Simulation summary

1. tetragonal intermetallic HfFeCo₂ (P4/mmm, no. 123), (101) surface: DFT-r2SCAN work function 4.21 eV
2. monoclinic Ni₄Al₂Ti₉O₂₅ (nickel aluminum titanium oxide) (P2₁/m, no. 11): r2SCAN+U magnetic moment 0.00 μB/atom
3. cubic intermetallic LiRh₂Al (Fm-3m, no. 225), (100) surface: DFT-r2SCAN surface energy 2.05 J/m2
4. tetragonal SiAs₂Te₄ (P4₂/m, no. 84): r2SCAN+rVV10 volume 33.9 Å³/atom
5. Ir2AgP2Cl (P4/nmm): DFT-r2SCAN volume 19.9 Å³/atom
6. rhombohedral intermetallic Sc₅Zr₂Ta₃Os₁₀ (R3m, no. 160), (01-15) surface: DFT-r2SCAN surface energy 3.03 J/m2
7. monoclinic Sc₃SiTe₂ (C2/m, no. 12): DFT-r2SCAN bulk modulus 70 GPa
8. triclinic Mg₅Zn₁₄AlO₂₁H₂₀F₁₉ (P1, no. 1): DFT-r2SCAN magnetic moment 0.00 μB/atom
9. CdZn2S3 (Cmc21): DFT-HSE06 calculated least direct gap 2.86 eV, density 4.34 g/cm³, energy above competing phases 5 meV/atom
10. monoclinic ZnPt₁₇S₃₆ (zinc platinum sulfide) (P2/m, no. 10): HSE06+D3 calculated band gap 0.00 eV
11. orthorhombic Ba₂CeCdO₅ (barium cerium cadmium oxide) (Ima2, no. 46): DFT-r2SCAN volume 18.4 Å³/atom
12. tetragonal MgCu₂GeSe₄ (I-4, no. 82): DFT-HSE06 calculated least direct gap 1.27 eV
13. tetragonal Ca₇Co₈N₈ (calcium cobalt nitride) (P-4m2, no. 115): DFT-r2SCAN magnetic moment 0.00 μB/atom
14. monoclinic Ba₆Si₂O (P2₁/c, no. 14): DFT-r2SCAN density 4.39 g/cm³, energy above competing phases 63 meV/atom, cohesive energy 3.57 eV/atom
15. tetragonal intermetallic NaTaPd₆ (P4/mmm, no. 123): DFT-r2SCAN formation energy -0.34 eV/atom
16. fergusonite NbLaO₄ (C2/c, no. 15), neutral vacancy on the oxygen sublattice (V_O): DFT-r2SCAN change of the net moment by a vacancy 0.00 μB
17. tetragonal Ti₄TaTe₄ (titanium tantalum telluride) (I4/m, no. 87): DFT-r2SCAN largest atomic moment 1.17 μB, magnetisation 0.00 T, lead of parallel spins over the best other order -46 meV per magnetic atom
18. monoclinic Hf₂ZrO₆ (hafnium zirconium oxide) (P2₁/c, no. 14), (31-1) surface, against: InP: DFT-r2SCAN semilocal ionisation energy 7.18 eV, semilocal electron affinity 2.86 eV
19. Ti2GeN4 (Fd-3m), (311) surface: DFT-r2SCAN surface energy 1.73 J/m2
20. cubic AgCo₂Se₄ (silver cobalt selenide) (Fd-3m, no. 227): r2SCAN+rVV10 (remark: with most of the surface rearranged) elongation of the equilibrium shape 1, flatness of the equilibrium shape 1, mean surface energy of the equilibrium shape 0.89 J/m², formation energy of a 5 nm particle -0.162 eV per atom, sphericity of the equilibrium shape 0.97
21. hexagonal AuMo₂N₃ (gold molybdenum nitride) (P-6m2, no. 187), (0001) surface: DFT-r2SCAN surface energy 1.77 J/m2
22. tetragonal RbIrGa₄Ge₂ (rubidium iridium gallium germanide) (P4/mmm, no. 123), (100) surface: DFT-r2SCAN work function 3.99 eV
23. hexagonal MgPtSi (magnesium platinum silicide) (P-62m, no. 189), (20-21) surface: DFT-r2SCAN work function 4.21 eV
24. monoclinic Sr₅O₆ (C2/m, no. 12): HSEsol calculated least direct gap 4.69 eV, density 5.07 g/cm³, energy above competing phases 34 meV/atom
25. trigonal Sc₆K₂Se₃S₆ (P-31m, no. 162): DFT-r2SCAN bulk modulus 49 GPa
26. monoclinic Ni₃GaB₂ (nickel gallium boride) (C2/m, no. 12), (001) surface, slab: large: DFT-r2SCAN adsorption energy of H by r2SCAN -0.47 eV, adsorption energy of CH3 by r2SCAN -0.14 eV, adsorption energy of H less that of CH3 by r2SCAN -0.34 eV
27. monoclinic As₁₅F₇₉CO (Cm, no. 8): r2SCAN+D4 formation energy -2.17 eV/atom
28. orthorhombic Na₂MoO₄ (sodium molybdenum oxide) (Pnma, no. 62): DFT-r2SCAN density 3.21 g/cm³, energy above competing phases 31 meV/atom, cohesive energy 4.94 eV/atom [lab value: Na2MoO4 (cubic, H1_1 type, Fd-3m): density 3.6 g/cm³]
29. tetragonal NdPaO₄ (neodymium protactinium oxide) (P4/mmm, no. 123): r2SCAN (on a learned potential's structures, which DFT didn't relax again where its forces were small, with any size correction from that potential's own relaxations) migration barrier for interstitial Cu along the easiest path 2.16 eV
30. Na2Ca6Mn8H3Si15BO45 (P1), neutral Si vacancy, Si-rich: r2SCAN+U formation energy 4.84 eV
31. trigonal Ti₆O (titanium oxide) (P-31c, no. 163): DFT-r2SCAN density 4.73 g/cm³, energy above competing phases -13 meV/atom, cohesive energy 5.31 eV/atom, states at Fermi level 0.53 per eV per atom
32. CsTi3Sb3 (C2/m): r2SCAN+rVV10 mean surface energy of the equilibrium shape 0.37 J/m², share of the equilibrium shape on its main form of face 68 %, flatness of the equilibrium shape 4.06, elongation of the equilibrium shape 1.04, sphericity of the equilibrium shape 0.66, formation energy of a 5 nm particle -0.462 eV per atom